DFT results

tetragonal Cu2FeI4 [I-42m] | MACE-MPA-0 (machine-learned potential) | Debye characteristic temperature from elastic data: 141.8 K
monoclinic Co2NiGe3 [C2/m] | PBEsol | Debye characteristic temperature from elastic data: 318.2 K
MoRuHg [I4mm] | HSE12s | Debye characteristic temperature from elastic data: 322.8 K
orthorhombic NbVB4 [Pmma], periodic 2/2 multilayer | PBEsol | Debye characteristic temperature from elastic data: 988.1 K